Within rev-vdW-DF2, Ru(hfac)2(CO)2 adsorbed on Ru(0001) precovered with 12.6 Si per nm² (1.59 nm² cell, hfac: hexafluoroacetylacetonate) (remark: an adsorbed state may be short-lived; the layer has a lower arrangement that the search missed; the search may have missed a lower arrangement of the layer) is found to have a shortest interfacial C–Si bond, adsorbate C to surface Si of 1.98 Å, a shortest interfacial O–Si bond, adsorbate O to surface Si of 1.67 Å, a longest Ru–C bond in the adsorbed species of 2.02 Å, a longest C–O bond in the adsorbed species of 1.44 Å, a longest Ru–O bond in the adsorbed species of 2.13 Å and a maximum C–C bond distance in the adsorbate of 1.54 Å.